GGA-PBEsol run on BaFeCoO6 (P312, #149), at 1.5 GPa finished: volume = 13 Å³/atom
MACE-MPA-0 (machine-learned potential) run on NiPtOCl2 (C2/c, #15) (remark: doubtful: it relaxed to a cell whose proportions differ from the given one's by over 8%; without LO-TO splitting) finished: top optical phonon = 421 cm-1
HSE06 run on Na2InBiI6 (R3, #146), (0001)-plane biaxial strain: +1%, cell clamped out of plane finished: calculated smallest direct gap = 2.327 eV, hole mass (harmonic mean over directions) = 0.463 m_e, energy relative to the unstrained cell = 0.598 meV/atom, mean in-plane stress, positive in tension = 0.262 GPa
HSE06 run on Fe2Ga2S5 (P-3m1) (remark: not the ground state) finished: largest spin moment on one atom = 3.626 μB
MACE-MPA-0 (machine-learned potential) run on CoPdO3 (R3, #146), R3 ordered phase, 62% dissimilar pairs finished: transverse speed of sound in a polycrystal = 2.703 km/s, elastic Debye temperature = 409.3 K
WC run on SnC (R3m, #160) finished: calculated band gap = 1.0 eV
GGA-PBEsol run on HgZn3S4 (P3m1) (remark: doubtful) finished: static permittivity = 11
r²SCAN run on Ti5Te8 (C2/m) finished: mean distance from the Ti site to its first shell of neighbours = 2.818 Å
GGA-PBEsol run on Al4InP2Sb3 (Imm2) finished: hole mass (harmonic mean over directions) = 0.193 m_e
r²SCAN run on NaRhF6 (R-3), +1% biaxial strain in the (0001) plane, other dimensions held finished: density of states within about 0.2 eV of the Fermi level = 0.692 states/eV per atom, spin polarisation near the Fermi level = -100 %, largest spin moment on one atom = 1.232 μB, mean in-plane stress, positive in tension = 0.280 GPa
rVV10 run on Zr2Sn2S7Se (P3m1, #156) finished: lowest optical phonon at the zone centre (negative if imaginary) = 18.75 cm⁻¹
HSE06+D3 run on LiTaI6 (C2/m, #12) finished: calculated smallest direct gap = 1.561 eV